Simulation summary

MgRhGa4 (space group Pmma) / DFT-r2SCAN / field gradient Vzz (Mg) -1.75 ×10²¹ V/m² / field gradient's asymmetry (Mg) 0.47 / quadrupole coupling size (Mg) 8.41 MHz / highest NQR line (Mg) 2.43 MHz / field gradient Vzz (Rh) -1.21 ×10²¹ V/m² / field gradient's asymmetry (Rh) 0.31